First-principles data

Formula; Space group; Case; Method; Remark; Substitution energy [eV]
B2Mn; P6/mmm; Al substituting for B, 1 out of 16; r2SCAN; doubtful; 3.61
Mo3Nb4W2; P-3m1; Sc substituting for Nb (14-fold site), 1 out of 16; r2SCAN; -; 1.12
Hf3N7Zr4; R3; P substituting for N (site 2 of 3), 1 out of 14; r2SCAN-L; doubtful: it includes the strain energy of another functional's geometry; 3.20
As4Rh6Sr; P-6m2; Ge substituting for As (9-fold site), 1 out of 12; r2SCAN+SOC; -; -0.31
B2Ta3; P4/mbm; W substituting for Ta (12-fold site), 1 out of 18; HSE06; doubtful: it includes the strain energy of another functional's geometry; -0.02
V3Co; Pm-3n; Nb substituting for V, 1 in 24; PBEsol; -; 0.52
Cu4PdTa; F-43m; Ag substituting for Pd, 1 out of 4; BLYP; doubtful: it includes the strain energy of another functional's geometry; 1.11
rock salt HfN; Fm-3m; Au substituting for Hf, 1 out of 27; HSE06; -; 5.95
TiNb3C2As2; P3m1; Ag substituting for Ti, 1 in 4; HSE06; -; 5.58
A15 Nb3Ge; Pm-3n; Sb substituting for Nb, 1 in 24; HSE06; doubtful: it includes the strain energy of another functional's geometry; -0.07
ilmenite-type O3SiZn; -; Fe substituting for Zn, 1 out of 8; r2SCAN+rVV10; -; 1.24
Cd2F5K; Immm; Br substituting for F (3-fold site), 1 out of 20; LDA; doubtful: it includes the strain energy of another functional's geometry; 2.86
Cs3MgH5; I4/mcm; Bi substituting for Mg, 1 in 4; r2SCAN; doubtful: it includes the strain energy of another functional's geometry; 2.94
TiTa5Al2C4; P3m1; Ge substituting for Al (next to 6 Al and 6 Ta), 1 in 8; PBEsol; -; 0.30
Cu2V3; I4/mmm; Pd substituting for Cu, 1 out of 10; PET-OMat-S (machine-learned potential); -; -0.68
Ag2AuSn; P4/mmm; In substituting for Sn, 1 out of 8; PET-MAD-S 1.6 (machine-learned potential); -; -0.37
T′-CuLa2O4; -; Pb substituting for Cu, 1 out of 5; vdW-DF-C09; doubtful: it includes the strain energy of another functional's geometry; -0.15
Al3Cr4; I4/mmm; Ga substituting for Al (next to 8 Al and 6 Cr), 1 out of 15; SevenNet-l3i5 (machine-learned potential); -; 0.20
Fe11Si5; Pm-3m; Sb substituting for Fe (next to 8 Fe), 1 out of 22; SevenNet-l3i5 (machine-learned potential); -; 1.59
stannite-type CdCu2SiTe4; -; Bi substituting for Te, 1 out of 16; r2SCAN; -; 1.36
YScPt; P31m; Ti substituting for Y, 1 in 9; PBEsol; -; 1.19
Co6PtNi2Al3; P-1; Pd substituting for Ni, 1 in 4; PBEsol; -; 0.01
AlC2Nb4Zn; P-6m2; N substituting for C, 1 out of 8; HSE06; -; -0.63
Si3TiWZr3; P-6c2; Hf substituting for Ti, 1 out of 4; mBEEF; doubtful: it includes the strain energy of another functional's geometry; 0.31
AuGa4Ge3Sr2; P-4m2; Ag substituting for Au, 1 out of 4; optPBE-vdW; doubtful: it includes the strain energy of another functional's geometry; 0.69
N3W2; Cm; Sn substituting for W (site 1 of 3), 1 out of 12; PET-OMat-S (machine-learned potential); -; 6.66
B4CrTa; P6/mmm; Co substituting for Cr, 1 out of 4; MS-B86bl; doubtful: it includes the strain energy of another functional's geometry; 0.98
L12 Au3Cu; -; Rh substituting for Cu, 1 out of 8; vdW-DF3-opt1; doubtful: it includes the strain energy of another functional's geometry; 0.65
Ag2CuS4Sb; I-42m; Se substituting for S, 1 out of 16; PET-OMat-S (machine-learned potential); -; 0.06
NbPt12Zn3; P4/mmm; Ag substituting for Pt (site 1 of 5), 1 out of 24; r2SCAN; -; 1.36
CaCu4Si3; P4/mmm; Sb substituting for Si (5-fold site), 1 out of 12; SevenNet-0 (machine-learned potential); -; 0.23
AlIn4P3Sb2; I-4m2; Ga substituting for In (next to 4 P), 1 out of 12; PBEsol; doubtful: it relaxed to a cell whose proportions differ from the given one's by over 8%; -0.16